Simulation summary

Calculations on KCuO (I4/mmm) with HSE06 yield an E_f of -1.02 eV/atom.

Calculations on RaAu2Cl6 (Immm) with HSE06 yield an average volume per atom of 29.3 Å³ per atom.

With r2SCAN, we obtain for TiWNbC3 (P3m1) a density of states within about 0.2 eV of the Fermi energy of 0.360 states/eV per atom.

With LDA, we obtain for CaBiAsO6 (P312) a frequency of the lowest Γ-point optical mode (negative values denote imaginary frequencies) of 100.1 cm-1, a mean electronic dielectric constant ε∞ of 4.360, a long-wavelength index of refraction (isotropic average) of 2.088 and a birefringence (ne − no) of -0.340.

Calculations on aluminium vanadate (F-43m) with PBEsol+U yield an electron effective mass of 3.32 mₑ.

Calculations on Ga4BAs5 (I-4) with PET-MAD-S 1.6 (machine-learned potential) yield a frequency of the lowest Γ-point optical mode (negative values denote imaginary frequencies) of 103.5 cm-1, a lattice thermal conductivity at room temperature, averaged over x, y and z of 26.99 W m-1 K-1, a κ_lat ⊥ c at room temperature of 27.62 W m-1 K-1, a c-axis phonon thermal conductivity κph at room temperature of 25.71 W m-1 K-1 and a directionally averaged lattice thermal conductivity at room temperature without isotope scattering of 27.53 W m-1 K-1.

With MACE-MPA-0 (machine-learned potential), we obtain for Sc6CuAuIn4 (I4/mmm) (-3% biaxial strain in the (001) plane) (remark: without LO-TO splitting) a highest-frequency Γ mode without LO–TO splitting of 208 cm-1.

Calculations on MnGaP2O8 (C2) (same cell size and shape as AlGaP2O8) with PBEsol (remark: without LO-TO splitting) yield a highest-frequency Γ mode without LO–TO splitting of 1125 cm-1.